Calculated properties

- IrN2 in P21/c, -1.5% biaxial strain in the (100) plane: DFT-HSE06 average volume per atom 8.8 Å³ per atom